We ran r2SCAN+U (on a learned potential's structures, which DFT didn't relax again where its forces were small, with any size correction from that potential's own relaxations) on spinel CrFeZnO4 [#74] and found that its migration barrier for interstitial Cu along the easiest path is 0.378 eV.

We ran r2SCAN (on a learned potential's structures, which DFT didn't relax again where its forces were small, with any size correction from that potential's own relaxations) on Ruddlesden–Popper Ti2Sr3O7 [#139] and found that its migration barrier for interstitial Cu along the easiest path is 0.187 eV.

We ran r2SCAN (on a learned potential's structures, which DFT didn't relax again where its forces were small, with any size correction from that potential's own relaxations) on orthorhombic CoLa2O4 and found that its migration barrier for interstitial Cu along the easiest path is 0.365 eV.

When orthorhombic Ti2PbO5 [#59] is calculated with r2SCAN (on a learned potential's structures, which DFT didn't relax again where its forces were small, with any size correction from that potential's own relaxations), the migration barrier for interstitial Cu along the easiest path is 0.143 eV.

When trigonal AlSiO3 [#162] is calculated with r2SCAN (on a learned potential's structures, which DFT didn't relax again where its forces were small, with any size correction from that potential's own relaxations), the migration barrier for interstitial Cu along the easiest path is 0.126 eV.

We ran r2SCAN (on a learned potential's structures, which DFT didn't relax again where its forces were small, with any size correction from that potential's own relaxations) on triclinic PbBa2O3 [#2] and found that its migration barrier for interstitial Cu along the easiest path is 1.605 eV.

When orthorhombic ZnGeN2 [Pna21] is calculated with r2SCAN (on a learned potential's structures, which DFT didn't relax again where its forces were small, with any size correction from that potential's own relaxations), the migration barrier for interstitial Cu along the easiest path is 0.432 eV.

When monoclinic TaTlO4 [#13] (ion: Cu, by: interstitial, directions: 1) is calculated with r2SCAN (on a learned potential's structures, which DFT didn't relax again where its forces were small, with any size correction from that potential's own relaxations), the migration barrier for interstitial Cu along the easiest path is 0.26 eV.

When Co3Ga4(PO4)6 [P-1] (ion: Cu, by: interstitial, directions: 1) is calculated with r2SCAN+U (on a learned potential's structures, which DFT didn't relax again where its forces were small, with any size correction from that potential's own relaxations), the migration barrier for interstitial Cu along the easiest path is 1.719 eV.

We ran r2SCAN (on a learned potential's structures, which DFT didn't relax again where its forces were small, with any size correction from that potential's own relaxations) on trigonal SrSi4O9 [#150] (ion: Cu, by: interstitial, directions: 1) (remark: here with no correction for the supercell's size) and found that its migration barrier for interstitial Cu along the easiest path is 1.157 eV.

We ran r2SCAN (on a learned potential's structures, which DFT didn't relax again where its forces were small, with any size correction from that potential's own relaxations) on orthorhombic ZnGd2BaO5 [#62] (remark: here with no correction for the supercell's size) and found that its migration barrier for interstitial Cu along the easiest path is 0.449 eV.

When monoclinic calcium titanium silicate [#15] is calculated with r2SCAN (on a learned potential's structures, which DFT didn't relax again where its forces were small, with any size correction from that potential's own relaxations) (remark: here with no correction for the supercell's size), the migration barrier for interstitial Cu along the easiest path is 0.929 eV.

We ran r2SCAN (on a learned potential's structures, which DFT didn't relax again where its forces were small, with any size correction from that potential's own relaxations) on orthorhombic Al6Sr2O11 [#58] (remark: here with no correction for the supercell's size) and found that its migration barrier for interstitial Cu along the easiest path is 1.766 eV.

We ran r2SCAN+U (on a learned potential's structures, which DFT didn't relax again where its forces were small, with any size correction from that potential's own relaxations) on triclinic VZr9O20 [#1] and found that its migration barrier for interstitial Cu along the easiest path is 1.271 eV.

When praseodymium stannate pyrochlore (ion: Cu, by: interstitial, directions: 1) is calculated with r2SCAN (on a learned potential's structures, which DFT didn't relax again where its forces were small, with any size correction from that potential's own relaxations), the migration barrier for interstitial Cu along the easiest path is 1.671 eV.

When M'-lutetium tantalate (ion: Cu, by: interstitial, directions: 1) is calculated with r2SCAN (on a learned potential's structures, which DFT didn't relax again where its forces were small, with any size correction from that potential's own relaxations), the migration barrier for interstitial Cu along the easiest path is 0.666 eV.

When triclinic Gd2NCl3 [#2] (ion: Cu, by: interstitial, directions: 1) is calculated with r2SCAN (on a learned potential's structures, which DFT didn't relax again where its forces were small, with any size correction from that potential's own relaxations), the migration barrier for interstitial Cu along the easiest path is 0.326 eV.

We ran r2SCAN (on a learned potential's structures, which DFT didn't relax again where its forces were small, with any size correction from that potential's own relaxations) on La2Sn2O7 [Fd-3m] (ion: Cu, by: interstitial, directions: 1) and found that its migration barrier for interstitial Cu along the easiest path is 1.63 eV.

We ran r2SCAN (on a learned potential's structures, which DFT didn't relax again where its forces were small, with any size correction from that potential's own relaxations) on orthorhombic CaAlO4B [#37] and found that its migration barrier for interstitial Cu along the easiest path is 0.876 eV.

When cubic NiMg3O4 [#221] (ion: Cu, by: interstitial, directions: 1) is calculated with r2SCAN (on a learned potential's structures, which DFT didn't relax again where its forces were small, with any size correction from that potential's own relaxations) (remark: here with no correction for the supercell's size), the migration barrier for interstitial Cu along the easiest path is 0.6 eV.

When cubic CaSiO3 perovskite [Pm-3m] is calculated with r2SCAN (on a learned potential's structures, which DFT didn't relax again where its forces were small, with any size correction from that potential's own relaxations), the migration barrier for interstitial Cu along the easiest path is 1.034 eV.

We ran r2SCAN (on a learned potential's structures, which DFT didn't relax again where its forces were small, with any size correction from that potential's own relaxations) on tetragonal GaAg2BO4 [#82] and found that its migration barrier for interstitial Cu along the easiest path is 0.98 eV.

When monoclinic lithium zirconate [#15] is calculated with r2SCAN (on a learned potential's structures, which DFT didn't relax again where its forces were small, with any size correction from that potential's own relaxations), the migration barrier for interstitial Cu along the easiest path is 0.206 eV.

We ran r2SCAN (on a learned potential's structures, which DFT didn't relax again where its forces were small, with any size correction from that potential's own relaxations) on orthorhombic magnesium tin nitride and found that its migration barrier for interstitial Cu along the easiest path is 0.474 eV.

We ran r2SCAN (on a learned potential's structures, which DFT didn't relax again where its forces were small, with any size correction from that potential's own relaxations) on CaTiO3 [R-3] (ion: Cu, by: interstitial, directions: 1) and found that its migration barrier for interstitial Cu along the easiest path is 1.607 eV.

When wurtzite-derived Zn2PN3 is calculated with r2SCAN (on a learned potential's structures, which DFT didn't relax again where its forces were small, with any size correction from that potential's own relaxations), the migration barrier for interstitial Cu along the easiest path is 0.353 eV.

When Sr5Ga6O14 [P21/c] (ion: Cu, by: interstitial, directions: 1) is calculated with r2SCAN (on a learned potential's structures, which DFT didn't relax again where its forces were small, with any size correction from that potential's own relaxations) (remark: here with no correction for the supercell's size), the migration barrier for interstitial Cu along the easiest path is 0.812 eV.

When orthorhombic VMgO3 [#63] is calculated with r2SCAN+U (on a learned potential's structures, which DFT didn't relax again where its forces were small, with any size correction from that potential's own relaxations), the migration barrier for interstitial Cu along the easiest path is 0.225 eV.

We ran r2SCAN (on a learned potential's structures, which DFT didn't relax again where its forces were small, with any size correction from that potential's own relaxations) on rhombohedral Nb3TiO6 [#148] and found that its migration barrier for interstitial Cu along the easiest path is 0.468 eV.

We ran r2SCAN (on a learned potential's structures, which DFT didn't relax again where its forces were small, with any size correction from that potential's own relaxations) on La2PtO4 [Cmce] and found that its migration barrier for interstitial Cu along the easiest path is 0.951 eV.

When α-zinc orthovanadate is calculated with r2SCAN (on a learned potential's structures, which DFT didn't relax again where its forces were small, with any size correction from that potential's own relaxations), the migration barrier for interstitial Cu along the easiest path is 0.733 eV.

We ran r2SCAN (on a learned potential's structures, which DFT didn't relax again where its forces were small, with any size correction from that potential's own relaxations) on tetragonal NbLaNaKO5 [#129] (ion: Cu, by: interstitial, directions: 1) and found that its migration barrier for interstitial Cu along the easiest path is 0.357 eV.